Within optB88-vdW on rev-vdW-DF2 geometries, an ordered monolayer of the carboxylic acid C13H10O2 (R-COOH → RCOO* + ½ H2, R = biphenyl-4-yl) on clean iridium (111) surface (surface density 4.49 molecules per nm², 2 in each cell) (remark: this kind of calculation missed its lab check; such changes were mostly too negative; noisy by about 0.05 eV) is found to have a work-function modification Δϕ due to the coating of -2.42 eV.
An ordered monolayer of the thiol C12H26S (R-SH → RS* + H*, R = dodecyl, H* on a surface anion) on clean α-Al2O3(1-102) surface (surface density 2.74 molecules per nm², 2 in each cell) was studied in rev-vdW-DF2 (remark: this kind of calculation missed its lab check; such changes were mostly too negative), where its work function change upon coating (vacuum level shift, no band bending) equals 0.16 eV.